Computed values

Pd2CuAu3 (space group Cmmm) by r2SCAN meta-GGA => states at the Fermi level per eV per atom of its element (Pd 4d) 0.48, states at the Fermi level per eV per atom of its element (Cu 3d) 0.088, states at the Fermi level per eV per atom of its element (Au 5d) 0.12
CsPuO$_2$(CO$_3$) (space group P6$_3$/mmc, hexagonal) by r2SCAN meta-GGA => volume 17.0 Å³ per atom
BaZnGa (space group P$\bar{6}$m2, hexagonal) by r2SCAN meta-GGA => states at the Fermi level per eV per atom of its element (Ba 5d) 0.64, states at the Fermi level per eV per atom of its element (Zn 3d) 0.016, states at the Fermi level per eV per atom of its element (Ga 4s) 0.029, states at the Fermi level per eV per atom of its element (Ga 4p) 1.19
Pd$_2$TiTe$_6$ (space group C2/m, monoclinic) by r2SCAN+rVV10 => mean Bader basin volume (Pd) 17.6 Å³, mean Bader basin volume (Ti) 11.0 Å³, mean Bader basin volume (Te) 33.1 Å³
HgOsCl6 (space group C2/c) by HSE06 hybrid DFT => computed least direct gap 1.86 eV
ThRu$_3$B$_2$ (space group P6/mmm, hexagonal) by r2SCAN meta-GGA => interband ε2 (0.5 eV) 34, interband ε2 (0.75 eV) 40, interband ε2 (1 eV) 38, interband ε2 (1.25 eV) 28, interband ε2 (1.5 eV) 23, interband ε2 (2 eV) 20
Sc$_2$ZrPd$_4$Si$_4$ (space group Immm, orthorhombic) by r2SCAN meta-GGA => permittivity at 633 nm (ε1) 3.1, permittivity at 633 nm (ε2) 19
Ba$_3$LaAl$_8$ (space group R3m, rhombohedral) by r2SCAN meta-GGA => width of hyperbolic range 0.00 eV, mean interband ε2 from 800 to 2500 nm 44
Ba3Rh4Sn16 (space group I4/mmm) by r2SCAN meta-GGA => electrons per atom (filled shells, Ba 5p) 6.0, band centre from the Fermi level (filled shells, Ba 5p) -14.26 eV, electrons per atom (filled shells, Rh 4d) 8.5, band centre from the Fermi level (filled shells, Rh 4d) -2.60 eV, electrons per atom (filled shells, Sn 5s) 1.5, band centre from the Fermi level (filled shells, Sn 5s) -7.27 eV
α-potassium lutetium double tungstate by r2SCAN meta-GGA => bulk modulus 105 GPa
CrSbS$_2$ (space group Pc, monoclinic) by r2SCAN+rVV10 => nearest neighbours (Cr–S) 2.36 Å, nearest neighbours (Sb–S) 2.63 Å
ScPd7P2 (space group I4/mmm) by r2SCAN meta-GGA => shear modulus 53.6 GPa, Young's modulus 145 GPa, Poisson ratio 0.36, density 9.20 g/cm³, hydrostatic bulk modulus 169 GPa, universal anisotropy index 0.21
Yb$_2$MgRuO$_6$ (space group R$\bar{3}$, rhombohedral) by r2SCAN meta-GGA => energy above hull 75 meV/atom, cohesive energy 5.55 eV/atom, density 8.20 g/cm³, formation energy with spin-orbit coupling -2.652 eV/atom
BaCu$_2$HfSe$_4$ (space group I222, orthorhombic) by r2SCAN+rVV10 shifted to the HSE06 gap => computed onset above band gap 0.24 eV, onset of direct absorption at 10 per μm 2.74 eV, direct absorption at 589 nm 0.00 per μm, efficiency of an ideal solar cell 0.5 μm thick by direct absorption 15.3 %
NaV3(SO4)2(OH)6 (space group R-3m) by r2SCAN+U => elastic constant (C11) 148 GPa, elastic constant (C12) 44.2 GPa, elastic constant (C13) 36.8 GPa, elastic constant (C33) 65.9 GPa, elastic constant (C44) 36.8 GPa, elastic constant (C14) -3.2 GPa
YMg9Ag3 (space group C2/m) by r2SCAN meta-GGA => interband ε2 (3 eV) 9.6, interband ε2 (5 eV) 2.3
C$_{18}$H$_{20}$CuN$_6$O$_{14}$ (space group P$\bar{1}$, triclinic) by r2SCAN+rVV10 => distance to the next valence band of its spin 0.37 eV, distance to the valence top of the other spin 0.25 eV
Ca$_2$LaAu$_2$ (space group P4/mbm, tetragonal) by r2SCAN meta-GGA => interband ε2 (3 eV) 5.2, interband ε2 (5 eV) 6.1
Li$_2$GaBO$_4$ (space group I$\bar{4}$, tetragonal) by r2SCAN meta-GGA => field gradient Vzz (Ga) -0.53 ×10²¹ V/m², field gradient's asymmetry (Ga) 0.00, quadrupole coupling size (Ga) 2.19 MHz, highest NQR line (Ga) 1.10 MHz, field gradient Vzz (B) 0.025 ×10²¹ V/m², field gradient's asymmetry (B) 0.00
NiTeS$_2$ (space group R$\bar{3}$m, rhombohedral) by r2SCAN meta-GGA => sizes of spin moments (with spin-orbit coupling, Ni) 0.94 μB
BaV$_2$TeO$_8$ (space group P2$_1$/c, monoclinic) by r2SCAN meta-GGA => shear modulus 21.5 GPa, Young's modulus 54.9 GPa, Poisson ratio 0.27, density 4.55 g/cm³, hydrostatic bulk modulus 38.1 GPa, universal anisotropy index 0.97
V$_2$PdPt$_3$ (space group Cmmm, orthorhombic) by r2SCAN meta-GGA => computed band gap 0.00 eV
Fr$_2$AgBiCl$_6$ (space group Fm$\bar{3}$m, cubic) by r2SCAN shifted to the HSE06 gap + SOC => refractive index at long wavelengths 2.06, electronic permittivity 4.23, refractive index at 589 nm 2.22, onset of direct absorption at 1 per μm 2.85 eV, computed onset above band gap 0.50 eV, onset of direct absorption at 10 per μm 2.95 eV
Y$_4$CO$_2$N (space group I4/mmm, tetragonal) by r2SCAN meta-GGA => formation energy -2.27 eV per atom
Nb$_3$Co$_3$C (space group Fd$\bar{3}$m, cubic) by r2SCAN meta-GGA => states at the Fermi level per eV per atom of its element (Nb 4d) 0.82, states at the Fermi level per eV per atom of its element (Co 3d) 0.91, states at the Fermi level per eV per atom of its element (C 2p) 0.084
Cu3MnSe4 (space group P-43m) by r2SCAN meta-GGA => absorption of a small sphere in water (400 to 700 nm) 14 μm²/μm³, absorption of a small sphere in water (700 to 1350 nm) 12 μm²/μm³
Rb4Ca3H10 (space group I4/mmm) by r2SCAN meta-GGA => electron density of states mass 2.4 m_e, effective density of conduction states at 300 K 9.5e+19 per cm³, distance to the next conduction band 0.38 eV, hole mass 4.4 m_e, hole density of states mass 7.3 m_e, effective density of valence states at 300 K 4.9e+20 per cm³
Ca$_2$ZnBi$_2$ (space group Cmc2$_1$, orthorhombic) by r2SCAN+rVV10 => mean Bader charge (Ca) 1.39 e, mean Bader charge (Zn) 0.08 e, mean Bader charge (Bi) -1.43 e
SrLaAg$_{10}$ (space group Pmmm, orthorhombic) by r2SCAN meta-GGA => colour CIELAB (L*) 88, colour CIELAB (a*) -2, colour CIELAB (b*) 8, colour CIELAB (C*) 8
CdZnS2 (space group Pna21) by r2SCAN shifted to the HSE06 gap => computed onset above band gap 0.04 eV, onset of direct absorption at 10 per μm 4.01 eV, direct absorption at 589 nm 0.00 per μm, efficiency of an ideal solar cell 0.5 μm thick by direct absorption 8.2 %
C10H12N2NiO6S2 (space group P-1) by r2SCAN+rVV10 => electron mass (at 14° from the normal to the ab plane) 4.6 m_e, electron mass (at 16° from [110]) 7.8 m_e, electron mass (at 11° from [1−10]) 25 m_e
Ni$_3$Sb(PO$_4$)$_4$ (space group Pm, monoclinic) by r2SCAN+U => shear modulus 52.3 GPa, Young's modulus 124 GPa, Poisson ratio 0.19, density 4.23 g/cm³, hydrostatic bulk modulus 66.0 GPa, universal anisotropy index 0.23